1. Mn<sub>2</sub>IrIn [No. 216]: MS-PBEl net magnetic moment μ 0.11 μB per atom
2. GeSiO3 [Pm-3m]: r²SCAN formation enthalpy -1.82 eV atom⁻¹
3. SiSb [No. 160]: LDA compression modulus 34 GPa
4. Sc<sub>5</sub>Cu<sub>4</sub>Al [No. 123]: GGA-PBEsol electronic DOS in a window of about ±0.2 eV centered on the Fermi energy 0.704 states/eV per atom, isotropic shear modulus μ (Hill approximation) 44.00 GPa, E<sub>Hill</sub> 114.2 GPa, elastic constant C<sub>11</sub> 133.0 GPa, elastic constant C<sub>12</sub> 70.15 GPa, elastic constant C<sub>13</sub> 77.57 GPa
5. Sr<sub>4</sub>CaHg [No. 123]: r2SCAN-L V/N 44.7 Å³/atom
6. TiSn2PtSe8 [P2/m]: vdW-DF2 V/N 27.5 Å³/atom
7. PbP [No. 166]: r2SCAN+rVV10 electronic DOS in a window of about ±0.2 eV centered on the Fermi energy 0.240 states/eV per atom, mean Fermi velocity ⟨v<sub>F</sub>⟩ 7.201 10⁵ m/s
8. Ag<sub>4</sub>Al [No. 166], on the lattice of Ag4Sn: AM05 electronic DOS in a window of about ±0.2 eV centered on the Fermi energy 0.297 states/eV per atom
9. Sr<sub>2</sub>Zn<sub>3</sub>GaSn<sub>4</sub> [No. 115]: PET-MAD-S 1.6 (machine-learned potential) elastic constant C<sub>11</sub> 49.02 GPa, elastic constant C<sub>12</sub> 58.33 GPa, elastic constant C<sub>13</sub> 34.88 GPa, elastic constant C<sub>33</sub> 75.69 GPa, elastic constant C<sub>44</sub> 22.69 GPa
10. Fe<sub>4</sub>CoPd<sub>2</sub>Ni [No. 123]: MACE-MPA-0 (machine-learned potential) formation enthalpy 0.01 eV atom⁻¹
11. Al<sub>3</sub>Ni<sub>4</sub> [No. 139]: r²SCAN formation enthalpy -0.41 eV atom⁻¹
12. CrAu<sub>6</sub>In [No. 123], spins ferromagnetic: r2SCAN-L electronic DOS in a window of about ±0.4 eV centered on the Fermi energy 0.400 states/eV per atom, spin polarisation of the electronic states near the Fermi level 6.51 %, maximum local spin moment 3.861 μ_B